PdPt₃ (Pmmm, No. 47) / PET-OMat-S (machine-learned potential) / formation energy: 0.0 eV/atom
Li₂Ca₄HgCd (R3̄m, No. 166) / PET-MAD-S 1.6 (machine-learned potential) / formation energy: -0.3 eV/atom
Mn₂ZrSnO₆ (R3, No. 146) / DFT (LDA) / formation energy: -2.3 eV/atom
LaBiAl₂O₆ (R32, No. 155) / DFT (PBE) / formation energy: -2.7 eV/atom
Hf₂CSi (R3̄m, No. 166) / DFT (PBE) / formation energy: -0.7 eV/atom
Pb₂ZnS₂Se (P3m1, No. 156) / revPBE / formation energy: -0.4 eV/atom
ordered HgSe₀.₅Te₀.₅ (C2/m, No. 12) / rev-vdW-DF2 / formation energy: 0.0 eV/atom
La₂Co₂AlAs (P4mm, No. 99) / DFT (PBEsol) (remark: doubtful: it includes the strain energy of another functional's geometry) / formation energy: -0.6 eV/atom
ZrWMoC₂ (R3m, No. 160) / PET-OMat-S (machine-learned potential) / formation energy: -0.2 eV/atom
Rb₄Sb₃Br₃ (Cm, No. 8) / DFT (PBEsol) / formation energy: -1.0 eV/atom
ordered Ga₀.₈₇₅Al₀.₁₂₅N (Cm, No. 8) / DFT (r2SCAN) / formation energy: -0.8 eV/atom
ordered Hf₀.₇₅Zr₀.₂₅O₂ (P1̄, No. 2) / PW91 (remark: doubtful: it includes the strain energy of another functional's geometry) / formation energy: -3.6 eV/atom